Calculated properties

We ran r2SCAN on AlGa₂PdSc₄ [R3̄m, no. 166] and found that its colour parameter L* is 76, its a* value is 0.00, its CIELAB b* is 4 and its CIELAB chroma C* is 4. We ran r2SCAN+rVV10 on GaLa₄TeSe₂ [P2/m, no. 10] and found that its colour parameter L* is 61, its a* value is 1, its CIELAB b* is 10 and its CIELAB chroma C* is 10.